We ran BLYP on In6Bi2SbSe3 (space group #12) (remark: doubtful: it includes the strain energy of another functional's geometry) and found that its enthalpy of mixing ΔH_mix from the P4/mmm end members In2SbSe and In2BiSe is 0.388 meV/atom.